Simulation summary

At the PET-OMat-S (machine-learned potential) level, a substitutional Hf impurity (HfMo) in Mo (substituted fraction x = 1/32) shows a ΔE_sub of -0.43 eV.
According to DFT-r2SCAN, Sn substituting for Si in VCoSi (space group F-43m) (1 in 8) (remark: doubtful: it includes the strain energy of another functional's geometry) has a ΔE_sub of 1.76 eV.
At the DFT (LDA) level, a Ba dopant on a Cs site (BaCs) in rock salt CsCl (substituted fraction x = 1/16) shows a ΔE_sub of 0.45 eV.
At the DFT-r2SCAN level, an As dopant on a Si site (AsSi) (next to 5 Si and 5 W) in TaW3Si8 (space group Fmmm) (substituted fraction x = 1/16) shows a ΔE_sub of 0.87 eV.
According to SCAN, a Hg dopant on an Al site (HgAl) (next to 6 Al and 8 Ru) in Ru2Al3 (space group I4/mmm) (substituted fraction x = 1/15) (remark: doubtful: it includes the strain energy of another functional's geometry) has a ΔE_sub of 3.42 eV.
According to PET-MAD-S 1.6+D3(BJ) (machine-learned potential), a Hf dopant on a Ta site (HfTa) in trirutile MgTa2O6 (substituted fraction x = 1/8) has a ΔE_sub of 0.29 eV.
At the SevenNet-l3i5 (machine-learned potential) level, a Cl dopant on a Se site (ClSe) in ordered MnS0.5Se0.5 (space group R-3m) (substituted fraction x = 1/7) shows a ΔE_sub of -0.35 eV.
According to DFT-PBE, B substituting for Si (3-fold site) in Si2CGe (space group R3m) (1 in 14) (remark: doubtful) has a ΔE_sub of 0.95 eV.
According to DFT-PBE, a Ga dopant on an Al site (GaAl) in Ta3AlC2 MAX phase (substituted fraction x = 1/8) (remark: doubtful: it includes the strain energy of another functional's geometry) has a ΔE_sub of 0.12 eV.
At the PBE+D3(BJ) level, a N dopant on a S site (NS) (next to 3 Mo) in TaMoS4 (space group P-6m2) (substituted fraction x = 1/16) shows a ΔE_sub of 2.10 eV.
According to SevenNet-l3i5 (machine-learned potential), a Sc dopant on a Ti site (ScTi) in TiAl3 (space group C2/m) (substituted fraction x = 1/6) has a ΔE_sub of 0.22 eV.
According to WC, a Pb dopant on an Ag site (PbAg) in ordered AgCl0.5Br0.5 (space group R-3m) (substituted fraction x = 1/14) (remark: doubtful: it includes the strain energy of another functional's geometry) has a ΔE_sub of 0.06 eV.
At the DFT-r2SCAN level, a Sc dopant on an In site (ScIn) in ordered In0.5Al0.5N (space group P3m1) (substituted fraction x = 1/9) (remark: doubtful: it includes the strain energy of another functional's geometry) shows a ΔE_sub of -3.69 eV.
According to MACE-MPA-0 (machine-learned potential), Ga substituting for Zn in Zn4SeS3 (space group P-43m) (1 in 16) has a ΔE_sub of 0.56 eV.
According to DFT-PBE, a Hg dopant on a Ga site (HgGa) in ordered Ga0.5Al0.5P0.5Sb0.5 (space group I2_12_12_1) (substituted fraction x = 1/8) (remark: doubtful) has a ΔE_sub of 0.96 eV.
According to AM05, La substituting for Sr in SrB6 (space group Pm-3m) (1 in 8) (remark: doubtful: it includes the strain energy of another functional's geometry) has a ΔE_sub of -1.06 eV.
According to PET-OMat-S (machine-learned potential), a S dopant on a Se site (SSe) (site 2 of 3) in Hf2ZrSe6 (space group P-3m1) (substituted fraction x = 1/24) (remark: doubtful: it includes the strain energy of another functional's geometry) has a ΔE_sub of -0.31 eV.
At the WC level, an I dopant on a Te site (I_{Te}) (next to 3 V) in WVS2Te2 (space group P3m1) (substituted fraction x = 1/8) (remark: doubtful: it includes the strain energy of another functional's geometry) shows a ΔE_sub of -0.23 eV.
At the PBE+D3(BJ) level, Cl substituting for S (site 2 of 2) in SnPtS2Se2 (space group P3m1) (1 in 8) shows a ΔE_sub of -0.23 eV.
According to PET-OMat-S+D3(BJ) (machine-learned potential), a Pb dopant on an In site (PbIn) in ordered In0.5Ga0.5S (space group P6_3mc) (substituted fraction x = 1/8) has a ΔE_sub of 1.23 eV.
According to DFT (LDA), a Ti dopant on a Bi site (TiBi) (site 1 of 2) in ordered BiGa0.5Al0.5O3 (space group R3) (substituted fraction x = 1/8) has a ΔE_sub of -2.53 eV.
At the rSCAN level, Pd substituting for Ni in MoNiSi (space group F-43m) (1 in 8) (remark: doubtful: it includes the strain energy of another functional's geometry) shows a ΔE_sub of 1.10 eV.
At the DFT-PBE level, a Sc dopant on a Ti site (ScTi) (site 1 of 2) in Ti2Si3C5 (space group P3m1) (substituted fraction x = 1/6) shows a ΔE_sub of 1.34 eV.
According to DFT-PBEsol, Sn substituting for Al (site 4 of 4) in TiTaAl4 (space group Amm2) (1 in 24) has a ΔE_sub of 0.92 eV.